## alpha-cristobalite SiO2 (101) surface carrying 4.9 × 10¹⁴ single silanols/cm², band of the O-H stretch of hydrogen-bonded OH bonded to Si (2 modes per cell) at the reacting site before the step Hf-O-H* + SiH(NMe2)3 → Hf-O-SiH(NMe2)2* + HNMe2 (earlier: HfCl4 binds at O-H and loses Cl as HCl, then H2O replaces the grafted group's Cl with OH, releasing HCl (three times)), 1.6 nm² supercell
r²SCAN+rVV10 results
remark: such values missed their lab check in r2SCAN+rVV10
intensity-weighted harmonic frequency ΣI_iω_i/ΣI_i: 3338 cm^-1
harmonic wavenumber after deuteration (H → D): 2438 cm^-1

## clean (0001) surface of ruthenium, band of the twist of CH2 bonded to C and three Ru (one mode per cell) at the reacting site before the step ZnEt* → Zn* + Et* (earlier: ZnEt2 dissociates at its bond to Et), 1.0 nm² supercell
r²SCAN+rVV10 results
remark: such values missed their lab check in r2SCAN+rVV10
harmonic frequency ω: 1356 cm^-1
harmonic wavenumber after deuteration (H → D): 1002 cm^-1

## (0001) face of beta-Si3N4 carrying 6.0 NH2 sites and 6.0 NH sites per nm², band of the bend of CH bonded to two C (the 7th highest in wavenumber of 9 such; one mode per cell) at the reacting site after the step N-H* + SiPh(OMe)3 → N-SiPh(OMe)2* + MeOH, 1.5 nm² supercell
rev-vdW-DF2 results
remark: such values missed their lab check in r2SCAN+rVV10; the product may have lower forms
harmonic frequency ω: 835 cm^-1

## hexagonal gallium nitride, zinc-beryllium pair (Zn_{Ga}–Be_{i}), charge +1, Cs symmetry, local vibrational mode: the highest of 7
PBEsol at r²SCAN's lattice results
harmonic frequency ω: 876 cm^-1

## otherwise H-covered Si(001)-2×1, band of the scissor of GeH2 bonded to Ge and Si (one mode per cell) at the reacting site after the step Ge2H6(g) → Ge2H5* + H* (at the two atoms of one dimer (bare Si and bare Si)), 2.4 nm² cell
DFT (PBEsol) results
remark: the product may have lower forms
harmonic frequency ω: 819 cm^-1

## fluorinated α-Al2O3(0001), with 15.3 bridging F per nm², band of the antisymmetric Al-F stretch of F bonded to two Al (mixed with the Al-F stretch of F bonded to two Al; the higher in wavenumber of 2 such; 2 modes per cell), 1.4 nm² cell
rev-vdW-DF2 results
remark: such values missed their lab check in r2SCAN+rVV10
intensity-weighted harmonic frequency ΣI_iω_i/ΣI_i: 565 cm^-1

## HfO2(-111) (monoclinic, hydroxylated, terminal OH 2.3/nm², bridging OH 2.3/nm²), gain peak (mostly the O-H stretch of hydrogen-bonded OH bonded to two Hf; the lower in wavenumber of 2 such) in the infrared difference spectrum (after less before, reacting groups only, field normal to the surface, 20 cm-1 line width) of the step O-H* + MoOCl4 → O-MoOCl3* + HCl, 1.3 nm² supercell
r²SCAN+rVV10 results
remark: such values missed their lab check in r2SCAN+rVV10; other bonds also changed, which the equation doesn't show; the product may have lower forms
harmonic frequency ω: 3398 cm^-1

## cubic yttrium oxide, silicon-zirconium pair (SiY–ZrY), charge -1, C1 symmetry, local vibrational mode: the highest of 2 found about its light atoms, mainly a stretch of O-Si
PBEsol at r²SCAN's lattice results
remark: its lab check passed, but had no case like this
harmonic frequency ω: 714 cm^-1